{"compound": "InGe2Sb", "space_group": "I-42d", "system": "(116) surface", "method": "r2SCAN+rVV10", "surface energy [J/m²]": 0.7}
{"compound": "Cu5Pd5Sm2", "space_group": "Pmmm", "system": "(102) surface plane", "method": "DFT (r2SCAN)", "surface energy [J/m²]": 1.6}
{"compound": "NiMnSi2", "space_group": "P2_1", "method": "DFT (r2SCAN)", "density [g/cm³]": 6.26, "energy above competing phases [meV/atom]": 29, "cohesive energy [eV/atom]": 4.69, "states at Fermi level [per eV per atom]": 0.18}
{"compound": "NiNdSb", "space_group": "F-43m", "system": "(100) surface plane, spin-unpolarized", "method": "DFT (r2SCAN)", "work function [eV]": 3.4}